Calculated properties

* Tl2MnHf2Se6 (space group C2/m): r2SCAN+rVV10 energy above hull 10 meV/atom, cohesive energy 4.57 eV/atom, density 7.24 g/cm³, formation energy with spin-orbit coupling -1.113 eV/atom
* Sc3Cu4Si4 (space group Immm): r2SCAN percent change of axes for 1 percent of volume (a) 0.33, percent change of axes for 1 percent of volume (b) 0.34, percent change of axes for 1 percent of volume (c) 0.33
* SmTiO3 (space group Pnma), at 600 K: r2SCAN+U lattice thermal conductivity within one 100 nm grain (a) 2.6 W/(m K), lattice thermal conductivity within one 100 nm grain (b) 2.9 W/(m K), lattice thermal conductivity within one 100 nm grain (c) 2.6 W/(m K)
* GaVO4 (space group Cmcm), positive charge carriers (holes): HSE06 + SOC Seebeck coefficient at 900 K (doping 1e+18 per cm³) 758 μV/K, Seebeck coefficient at 900 K (doping 1e+19 per cm³) 560 μV/K, Seebeck coefficient at 900 K (doping 1e+20 per cm³) 364 μV/K, Seebeck coefficient at 900 K (doping 1e+21 per cm³) 187 μV/K
* CsRbCa2Bi2 (space group P4mm), at 600 K: r2SCAN+rVV10 lattice thermal conductivity 0.65 W/(m K), isotopically pure lattice thermal conductivity 0.66 W/(m K), lattice thermal conductivity in 100 nm grains 0.56 W/(m K), lattice thermal diffusivity 0.68 mm²/s, isochoric heat capacity 0.95 MJ/(m³ K), heat capacity weighted anharmonic linewidth percent of frequency 4.7
* La3SbN2 (space group Pmmn): HSE06 + SOC undoped Seebeck coefficient (300 K) -36 μV/K, undoped Seebeck coefficient (600 K) 12 μV/K, undoped Seebeck coefficient (900 K) 27 μV/K
* VW4Se10 (space group R3m), at 300 K: r2SCAN+rVV10 lattice thermal conductivity 37 W/(m K), isotopically pure lattice thermal conductivity 40 W/(m K), lattice thermal conductivity in 100 nm grains 14 W/(m K), lattice thermal diffusivity 20 mm²/s, isochoric heat capacity 1.86 MJ/(m³ K), heat capacity weighted anharmonic linewidth percent of frequency 0.34
* Y2VO4(AsO4) (space group I-4m2), at 600 K: r2SCAN frequency below which heat is carried (50%) 76 cm-1, frequency below which heat is carried (90%) 199 cm-1
* CdZnS2 (space group Pmc21): HSE06 electronic permittivity 5.13, refractive index 2.26, birefringence 0.034, reflectance below the gap 0.150, electronic polarisability 12.3 Å³ per formula unit
* TiPt5Ga (space group P4/mmm): PBEsol + SOC resistivity rise at 300 K 0.35 % per K, resistivity at 77 K 2.9 μΩ cm, resistivity of 8nm wire along best of three axes at 300 K 28 μΩ cm, current weighted mean free path at 300 K 16 nm, Drude lifetime at 300 K 23 fs, electronic thermal conductivity by Wiedemann Franz at 300 K 45 W/(m K)
* AgSe2O5 (space group C2/c), at 300 K: r2SCAN+rVV10 lattice thermal conductivity within one 100 nm grain (a) 1.4 W/(m K), lattice thermal conductivity within one 100 nm grain (b) 1.8 W/(m K), lattice thermal conductivity within one 100 nm grain (c) 2.0 W/(m K)
* Bi2Te3 (space group R3m): r2SCAN + SOC (remark: The undoped crystal's own electrons and holes change the coefficient by 10 μV/K or more up to 10¹⁸ per cm³ at 300 K, up to 10²⁰ at 600 K and up to 10²⁰ at 900 K, and the second set's often at heavier doping and lower temperature too. Those values, of which some even have their sign reversed, hang on the gap, and on giving electrons and holes the same relaxation time. r2SCAN usually makes a gap too narrow. HSE06 gives these bands a gap of 0.25 eV) undoped carriers of each sign (300 K) 3.7e+17 per cm³, undoped carriers of each sign (600 K) 8.6e+18 per cm³, undoped carriers of each sign (900 K) 3.2e+19 per cm³
* RhIn3 (space group P42/mnm): r2SCAN mean linear thermal expansion at 300 K 9.7 ppm/K, mean linear thermal expansion from 300 to 1000 K 10.1 ppm/K, fully quasi harmonic thermal expansion at 300 K 10.3 ppm/K, electrons part of thermal expansion 0.1 ppm/K, mean Gruneisen parameter at 300 K 1.35, thermal pressure at 300 K 2.4 MPa/K
* ordered Sn0.8Ge0.2Te (space group I4), negative charge carriers (e⁻): r2SCAN + SOC (remark: The undoped crystal's own electrons and holes change the coefficient by 10 μV/K or more up to 10¹⁹ per cm³ at 600 K and up to 10²⁰ at 900 K, and the second set's often at heavier doping and lower temperature too. Those values, of which some even have their sign reversed, hang on the gap, and on giving electrons and holes the same relaxation time. r2SCAN usually makes a gap too narrow. HSE06 gives these bands a gap of 0.35 eV) Seebeck coefficient at 300 K (doping 1e+18 per cm³) -386 μV/K, Seebeck coefficient at 300 K (doping 1e+19 per cm³) -203 μV/K, Seebeck coefficient at 300 K (doping 1e+20 per cm³) -94 μV/K, Seebeck coefficient at 300 K (doping 1e+21 per cm³) -59 μV/K
* La3AlVS7 (space group P63): r2SCAN and HSE06 static dielectric constant 15.3
* YScOSe2 (space group P4/nmm), at 600 K: r2SCAN median speed (heat carriers along the best direction) 2.2 km/s, median lifetime (heat carriers along the best direction) 2.0 ps
* Zn2GeSiN4 (space group P21), at 300 K: r2SCAN median free path (heat carriers) 540 nm, median speed (heat carriers) 4.2 km/s, median lifetime (heat carriers) 98 ps
* MgAl2TeSe3 (space group P1): HSE06 electronic permittivity 5.32, refractive index 2.31, birefringence 0.039, reflectance below the gap 0.156, electronic polarisability 26.5 Å³ per formula unit
* OsGa3 (space group P42/mnm), at 300 K: r2SCAN median free path (heat carriers) 74 nm, median speed (heat carriers) 2.5 km/s, median lifetime (heat carriers) 23 ps
* MnZrF6 (space group R-3): r2SCAN+U formation energy -3.64 eV per atom
* AgPd(SO4)2 (space group C2/m): r2SCAN mean phonon frequency 459 cm-1, Debye temperature of the mean phonon frequency 880 K, widest phonon gap 170 cm-1, zero point energy 85.3 meV/atom, isochoric specific heat at 298 K 0.498 J/(g K)
* ordered GeSe0.2S0.8 (space group C2/m): r2SCAN + SOC (remark: The undoped crystal's own electrons and holes change the coefficient by 10 μV/K or more up to 10¹⁸ per cm³ at 300 K, up to 10¹⁹ at 600 K and up to 10¹⁹ at 900 K, and the second set's often at heavier doping and lower temperature too. Those values hang on the gap, and on giving electrons and holes the same relaxation time. r2SCAN usually makes a gap too narrow. HSE06 gives these bands a gap of 0.14 eV) undoped carriers of each sign (300 K) 1.5e+18 per cm³, undoped carriers of each sign (600 K) 6.9e+18 per cm³, undoped carriers of each sign (900 K) 1.8e+19 per cm³
* Rb2GeSi3O9 (space group P63/m), at 300 K: r2SCAN lattice thermal conductivity 4.1 W/(m K), isotopically pure lattice thermal conductivity 4.2 W/(m K), lattice thermal conductivity in 100 nm grains 3.1 W/(m K), lattice thermal diffusivity 1.9 mm²/s, isochoric heat capacity 2.13 MJ/(m³ K), heat capacity weighted anharmonic linewidth percent of frequency 1.7
* Zn3TeSe2 (space group Cc): r2SCAN+rVV10 and r2SCAN (remark: signs depend on the cell's orientation) piezoelectric stress coefficient (e31) 0.01 C/m², piezoelectric stress coefficient (e32) 0.00 C/m², piezoelectric stress coefficient (e33) 0.01 C/m², piezoelectric stress coefficient (e35) 0.00 C/m²
* LaInTe2 (space group Amm2), holes: HSE06 + SOC highest power factor over relaxation time (300 K) 6.7 ×10¹⁰ W/(m K² s), highest power factor over relaxation time (600 K) 26 ×10¹⁰ W/(m K² s), highest power factor over relaxation time (900 K) 52 ×10¹⁰ W/(m K² s)
* CsGeTaS5 (space group P-1), electrons: r2SCAN + SOC (remark: The undoped crystal's own electrons and holes change the coefficient by 10 μV/K or more up to 10¹⁸ per cm³ at 900 K, and the second set's often at heavier doping and lower temperature too. Those values hang on the gap, and on giving electrons and holes the same relaxation time. r2SCAN usually makes a gap too narrow. HSE06 gives these bands a gap of 1.70 eV) Seebeck coefficient at 600 K (doping 1e+18 per cm³) -603 μV/K, Seebeck coefficient at 600 K (doping 1e+19 per cm³) -404 μV/K, Seebeck coefficient at 600 K (doping 1e+20 per cm³) -209 μV/K, Seebeck coefficient at 600 K (doping 1e+21 per cm³) -40 μV/K
* CsTbCdSe3 (space group Cmcm): r2SCAN+rVV10 rms displacement at 298 K (Cs, a) 0.142 Å, rms displacement at 298 K (Cs, b) 0.131 Å, rms displacement at 298 K (Cs, c) 0.186 Å, rms displacement at 298 K (Tb, a) 0.091 Å, rms displacement at 298 K (Tb, b) 0.124 Å, rms displacement at 298 K (Tb, c) 0.094 Å
* AsS5F (space group P1): r2SCAN+rVV10 and r2SCAN (remark: signs depend on the cell's orientation) piezoelectric stress coefficient (e11) 0.32 C/m², piezoelectric stress coefficient (e12) -0.02 C/m², piezoelectric stress coefficient (e13) -0.03 C/m², piezoelectric stress coefficient (e14) 0.02 C/m², piezoelectric stress coefficient (e15) -0.04 C/m², piezoelectric stress coefficient (e16) -0.02 C/m²
* In3AsSe3 (space group Pmn21): r2SCAN + SOC (remark: The undoped crystal's own electrons and holes change the coefficient by 10 μV/K or more up to 10¹⁸ per cm³ at 600 K and up to 10¹⁹ at 900 K, and the second set's often at heavier doping and lower temperature too. Those values, of which some even have their sign reversed, hang on the gap, and on giving electrons and holes the same relaxation time. r2SCAN usually makes a gap too narrow. HSE06 gives these bands a gap of 1.01 eV) undoped conductivity over relaxation time (c, 300 K) 4.2e-05 ×10¹⁸ per Ω m s, undoped conductivity over relaxation time (c, 600 K) 0.022 ×10¹⁸ per Ω m s, undoped conductivity over relaxation time (c, 900 K) 0.22 ×10¹⁸ per Ω m s
* Ba4CoTaO8 (space group Cmmm): r2SCAN+U formation energy -2.89 eV per atom
* CdCl2-type CdBr2: HSE06 electronic permittivity 3.77, refractive index 1.94, birefringence 0.154, reflectance below the gap 0.102, electronic polarisability 9.89 Å³ per formula unit [measured: refractive index 2.027 (at 589 nm, middle principal value)]
* Ba2La2Se5 (space group Cmce): r2SCAN+rVV10 and r2SCAN strongest infrared line 163 cm-1, strongest infrared line's intensity 331 km/mol, total infrared intensity 2307 km/mol, highest polar longitudinal frequency 212 cm-1